When a Ga atom (bonded to 4 O; 3.26 Å from the defect) at an O vacancy (charge 0; the missing O was bonded to 3 Ga; nearest metals Ga at 1.4 Å, Ga at 1.7 Å, Ga at 2.8 Å, Ga at 3.1 Å and Ga at 3.3 Å) in amorphous In-Ga-O with In:Ga = 1:5 is calculated with r²SCAN (remark: not checked against measurements; a learned potential made the glass; includes a lasting rearrangement of the glass; with the core hole its sign may differ), the Ga 1s binding energy shift in the initial-state approximation, relative to the Ga mean in the pristine film is 0.02 eV and the ΔE_B(Ga 1s, initial state) with respect to the same site in the defect-free cell is 0.10 eV.
When a Ga atom (bonded to 5 O; 3.13 Å from the defect) at an O vacancy (charge 0; the missing O was bonded to 4 Ga; nearest metals Ga at 2.0 Å, Ga at 2.1 Å, Ga at 2.3 Å, Ga at 2.3 Å and Ga at 3.1 Å) in glassy Ga2O3 is calculated with r²SCAN (remark: not checked against measurements; a learned potential made the glass; with the core hole its sign may differ), the Ga 1s binding energy shift in the initial-state approximation, relative to the Ga mean in the pristine film is -0.17 eV and the ΔE_B(Ga 1s, initial state) with respect to the same site in the defect-free cell is -0.32 eV.
We ran r²SCAN on a Ga atom (bonded to 4 O; 3.13 Å from the defect) at interstitial H (charge -1; as a hydroxyl; nearest metals Zn at 2.3 Å, Ga at 2.5 Å, In at 2.7 Å, In at 3.0 Å and Ga at 3.1 Å) in amorphous In-Ga-Zn-O (In:Ga:Zn = 2:3:1) (remark: not checked against measurements; a learned potential made the glass; it may ionize in a larger cell; metals trap two of the electrons, and in HSE06 such forms are almost never as stable as charge +1; includes a lasting rearrangement of the glass; without the cell's charged background, about 0.2 eV higher per unit of positive charge; with the core hole its sign may differ) and found that its Ga 1s binding energy shift in the initial-state approximation, relative to the Ga mean in the pristine film is -0.04 eV and its ΔE_B(Ga 1s, initial state) with respect to the same site in the defect-free cell is 0.03 eV.
We ran r²SCAN on a Ga atom (bonded to 5 O; 3.20 Å from the defect) at interstitial H (charge -1; as a hydroxyl; nearest metals Ga at 2.4 Å, Ga at 2.6 Å, Zn at 2.7 Å, Ga at 3.0 Å and Ga at 3.2 Å) in amorphous Ga-Zn-O with Ga:Zn = 5:1 (remark: not checked against measurements; a learned potential made the glass; metals trap two of the electrons; includes a lasting rearrangement of the glass; without the cell's charged background, about 0.2 eV higher per unit of positive charge; with the core hole its sign may differ) and found that its Ga 1s binding energy shift in the initial-state approximation, relative to the Ga mean in the pristine film is -0.36 eV and its ΔE_B(Ga 1s, initial state) with respect to the same site in the defect-free cell is -0.08 eV.
When a Ga atom (bonded to 4 O; 3.04 Å from the defect) at interstitial H (charge +1; as a hydroxyl; nearest metals Ga at 2.3 Å, In at 2.8 Å, Ga at 3.0 Å, Zn at 3.1 Å and Ga at 3.2 Å) in amorphous In-Ga-Zn-O (In:Ga:Zn = 1:4:1) is calculated with r²SCAN (remark: not checked against measurements; a learned potential made the glass; includes a lasting rearrangement of the glass; without the cell's charged background, about 0.2 eV higher per unit of positive charge; with the core hole its sign may differ), the Ga 1s binding energy shift in the initial-state approximation, relative to the Ga mean in the pristine film is 0.18 eV and the ΔE_B(Ga 1s, initial state) with respect to the same site in the defect-free cell is 0.06 eV.
We ran r²SCAN on a Ga atom (bonded to 4 O; 3.26 Å from the defect) at an O vacancy holding one H (charge -1; as H on metal; the missing O was bonded to 2 Ga and 1 Zn; nearest metals Ga at 1.8 Å, Ga at 1.9 Å, Ga at 3.1 Å, Ga at 3.1 Å and Zn at 3.3 Å) in amorphous Ga-Zn-O with Ga:Zn = 2:1 (remark: not checked against measurements; a learned potential made the glass; metals trap two of the electrons; without the cell's charged background, about 0.2 eV higher per unit of positive charge; with the core hole its sign may differ) and found that its Ga 1s binding energy shift in the initial-state approximation, relative to the Ga mean in the pristine film is -0.23 eV and its ΔE_B(Ga 1s, initial state) with respect to the same site in the defect-free cell is 0.17 eV.
When a Ga atom (bonded to 4 O; 3.19 Å from the defect) at an O vacancy holding two H (charge 0; as two H on metals; the missing O was bonded to 1 In and 2 Ga; nearest metals Ga at 2.0 Å, Ga at 2.2 Å, In at 2.3 Å, Ga at 2.8 Å and Ga at 3.5 Å) in amorphous In-Ga-O with In:Ga = 1:2 is calculated with r²SCAN (remark: not checked against measurements; a learned potential made the glass; with the core hole its sign may differ), the Ga 1s binding energy shift in the initial-state approximation, relative to the Ga mean in the pristine film is -0.05 eV and the ΔE_B(Ga 1s, initial state) with respect to the same site in the defect-free cell is 0.01 eV.